LaCoSn in P4/nmm
functional: DFT-PBEsol
stiffness matrix element C44: 8.03 GPa
ν_H: 0.350

Be4ZnTe5 in I-4m2
functional: GFN1-xTB (tight binding)
stiffness matrix element C44: 60.02 GPa
ν_H: 0.246
longitudinal sound speed in the polycrystalline material: 5.184 km s⁻¹
v_t (polycrystal): 3.008 km s⁻¹
Debye temperature from elastic wave velocities: 350.3 K

Zr2VAg in P4/mmm
functional: MACE-MPA-0 (machine-learned potential)
stiffness matrix element C44: 30.01 GPa
ν_H: 0.397
longitudinal sound speed in the polycrystalline material: 3.981 km s⁻¹
v_t (polycrystal): 1.647 km s⁻¹
Debye temperature from elastic wave velocities: 206.5 K

NbRhCoCu in F-43m
functional: DFT-PBEsol
stiffness matrix element C44: 115.7 GPa
ν_H: 0.423

Sc5Bi4Se in I4/m
functional: PET-OMAD-S (machine-learned potential)
stiffness matrix element C44: 24.10 GPa
ν_H: 0.263
longitudinal sound speed in the polycrystalline material: 3.902 km s⁻¹
v_t (polycrystal): 2.212 km s⁻¹
Debye temperature from elastic wave velocities: 250.9 K

SrPdTl in P-62m
functional: DFT-r2SCAN
stiffness matrix element C44: 30.80 GPa
ν_H: 0.321
longitudinal sound speed in the polycrystalline material: 3.116 km s⁻¹
v_t (polycrystal): 1.599 km s⁻¹
Debye temperature from elastic wave velocities: 181.3 K

CdHgZn2S4 in I-42m
functional: PET-MAD-S 1.6 (machine-learned potential)
stiffness matrix element C44: 30.54 GPa
ν_H: 0.351
longitudinal sound speed in the polycrystalline material: 4.234 km s⁻¹
v_t (polycrystal): 2.028 km s⁻¹
Debye temperature from elastic wave velocities: 240.6 K

Rb3VSeTe3 in R3m
functional: PET-OMat-S (machine-learned potential)
stiffness matrix element C44: 8.32 GPa
ν_H: 0.243
longitudinal sound speed in the polycrystalline material: 2.395 km s⁻¹
v_t (polycrystal): 1.396 km s⁻¹
Debye temperature from elastic wave velocities: 132.1 K

Lu2Fe17 in R-3m
functional: MACE-MPA-0 (machine-learned potential)
stiffness matrix element C44: 69.68 GPa
ν_H: 0.253
longitudinal sound speed in the polycrystalline material: 4.949 km s⁻¹
v_t (polycrystal): 2.847 km s⁻¹
Debye temperature from elastic wave velocities: 396.6 K

CaCu6Ga2 in P4/mmm
functional: PET-OMAD-S (machine-learned potential)
stiffness matrix element C44: 58.02 GPa
ν_H: 0.343
longitudinal sound speed in the polycrystalline material: 4.341 km s⁻¹
v_t (polycrystal): 2.123 km s⁻¹
Debye temperature from elastic wave velocities: 290.6 K

MgTiBr6 in R-3
functional: SevenNet-l3i5 (machine-learned potential)
stiffness matrix element C44: 16.17 GPa
ν_H: 0.234
longitudinal sound speed in the polycrystalline material: 3.087 km s⁻¹
v_t (polycrystal): 1.819 km s⁻¹
Debye temperature from elastic wave velocities: 196.1 K

AsIn2AlO6 in R3
functional: CHGNet 0.3.0 (machine-learned potential)
stiffness matrix element C44: 13.87 GPa
ν_H: 0.341
longitudinal sound speed in the polycrystalline material: 4.328 km s⁻¹
v_t (polycrystal): 2.124 km s⁻¹
Debye temperature from elastic wave velocities: 303.9 K

Co2PtPd in P4/nmm
functional: PET-OMat-S (machine-learned potential)
stiffness matrix element C44: 110.3 GPa
ν_H: 0.274
longitudinal sound speed in the polycrystalline material: 4.691 km s⁻¹
v_t (polycrystal): 2.617 km s⁻¹
Debye temperature from elastic wave velocities: 366.0 K

In6N5As in P31m
functional: GFN1-xTB (tight binding)
stiffness matrix element C44: 18.91 GPa
ν_H: 0.353
H_V (empirical estimate): 3.472 GPa
longitudinal sound speed in the polycrystalline material: 4.019 km s⁻¹
v_t (polycrystal): 1.917 km s⁻¹
Debye temperature from elastic wave velocities: 243.0 K

Hf3IrPdIn3 in P-6
functional: SevenNet-l3i5 (machine-learned potential)
stiffness matrix element C44: 29.66 GPa
ν_H: 0.381
longitudinal sound speed in the polycrystalline material: 3.574 km s⁻¹
v_t (polycrystal): 1.568 km s⁻¹
Debye temperature from elastic wave velocities: 192.7 K

Hg3BeTe4 in R3m
functional: DFT-r2SCAN
stiffness matrix element C44: 14.75 GPa
ν_H: 0.340
longitudinal sound speed in the polycrystalline material: 2.968 km s⁻¹
v_t (polycrystal): 1.461 km s⁻¹
Debye temperature from elastic wave velocities: 153.4 K

HfZr7C4O in R3m
functional: MACE-MPA-0 (machine-learned potential)
stiffness matrix element C44: 67.55 GPa
ν_H: 0.275
longitudinal sound speed in the polycrystalline material: 6.003 km s⁻¹
v_t (polycrystal): 3.343 km s⁻¹
Debye temperature from elastic wave velocities: 442.6 K

Fe2ZrSn2 in I4/mmm
functional: PET-OMat-S (machine-learned potential)
stiffness matrix element C44: 39.25 GPa
ν_H: 0.364

K2MnBr4 in I4/mmm, fixed Rb2MnBr4 cell
functional: DFT-r2SCAN
stiffness matrix element C44: 6.15 GPa
maximum site-projected spin moment: 4.630 Bohr magnetons
ν_H: 0.263
longitudinal sound speed in the polycrystalline material: 2.832 km s⁻¹
v_t (polycrystal): 1.606 km s⁻¹
Debye temperature from elastic wave velocities: 163.0 K

ordered In0.25Al0.75Te in P63mc
functional: MACE-MPA-0+D3(BJ) (machine-learned potential)
stiffness matrix element C44: 9.01 GPa
ν_H: 0.270

MgYCu2 in P63/mmc
functional: SevenNet-0 (machine-learned potential)
stiffness matrix element C44: 31.08 GPa
ν_H: 0.339
longitudinal sound speed in the polycrystalline material: 4.590 km s⁻¹
v_t (polycrystal): 2.263 km s⁻¹
Debye temperature from elastic wave velocities: 284.1 K

Pu2O2Se in P-3m1
functional: MACE-MPA-0 (machine-learned potential)
stiffness matrix element C44: 63.59 GPa
ν_H: 0.289
longitudinal sound speed in the polycrystalline material: 4.014 km s⁻¹
v_t (polycrystal): 2.187 km s⁻¹
Debye temperature from elastic wave velocities: 275.3 K

ordered CoGa0.75Al0.25 in R-3m
functional: MACE-MPA-0 (machine-learned potential)
stiffness matrix element C44: 75.47 GPa
ν_H: 0.295
longitudinal sound speed in the polycrystalline material: 5.995 km s⁻¹
v_t (polycrystal): 3.234 km s⁻¹
Debye temperature from elastic wave velocities: 471.3 K

ordered Cd0.125Hg0.375Zn0.5S in P3m1
functional: Stillinger-Weber (force field)
stiffness matrix element C44: 24.35 GPa
ν_H: 0.339
longitudinal sound speed in the polycrystalline material: 4.645 km s⁻¹
v_t (polycrystal): 2.291 km s⁻¹
Debye temperature from elastic wave velocities: 272.1 K

CrNi6P in P4/mmm
functional: MACE-MPA-0 (machine-learned potential)
stiffness matrix element C44: 100.2 GPa
ν_H: 0.322
longitudinal sound speed in the polycrystalline material: 6.164 km s⁻¹
v_t (polycrystal): 3.162 km s⁻¹
Debye temperature from elastic wave velocities: 474.4 K

MnRh2Al4 in P4/mmm
functional: MACE-MPA-0 (machine-learned potential)
stiffness matrix element C44: 93.47 GPa
highest zone-center phonon frequency of the computed cell: 363.7 1/cm
ν_H: 0.274
longitudinal sound speed in the polycrystalline material: 6.421 km s⁻¹
v_t (polycrystal): 3.581 km s⁻¹
Debye temperature from elastic wave velocities: 484.4 K

MnV in Pm-3m
functional: DFT-r2SCAN
stiffness matrix element C44: 102.2 GPa
ν_H: 0.278
longitudinal sound speed in the polycrystalline material: 7.655 km s⁻¹
v_t (polycrystal): 4.247 km s⁻¹
Debye temperature from elastic wave velocities: 621.3 K

GaB3N3As in P3m1
functional: GFN1-xTB (tight binding)
stiffness matrix element C44: 103.2 GPa
ν_H: 0.269
H_V (empirical estimate): 15.24 GPa
longitudinal sound speed in the polycrystalline material: 8.130 km s⁻¹
v_t (polycrystal): 4.571 km s⁻¹
Debye temperature from elastic wave velocities: 717.1 K

AuInGeSe4 in I-4
functional: PET-OMat-S (machine-learned potential)
stiffness matrix element C44: 22.07 GPa
ν_H: 0.231
longitudinal sound speed in the polycrystalline material: 2.973 km s⁻¹
v_t (polycrystal): 1.758 km s⁻¹
Debye temperature from elastic wave velocities: 192.7 K

Ag2UO4 in I4/mmm
functional: SevenNet-0 (machine-learned potential)
stiffness matrix element C44: 7.72 GPa
ν_H: 0.414

Ca2HfFeO6 in Fm-3m
functional: DFT-PBEsol
stiffness matrix element C44: 48.95 GPa
maximum site-projected spin moment: 1.651 Bohr magnetons
ν_H: 0.322
longitudinal sound speed in the polycrystalline material: 7.085 km s⁻¹
v_t (polycrystal): 3.633 km s⁻¹
Debye temperature from elastic wave velocities: 537.3 K

MnFe3Co in I4mm
functional: PET-OMat-S (machine-learned potential)
stiffness matrix element C44: 110.7 GPa
ν_H: 0.235
longitudinal sound speed in the polycrystalline material: 5.511 km s⁻¹
v_t (polycrystal): 3.244 km s⁻¹
Debye temperature from elastic wave velocities: 475.4 K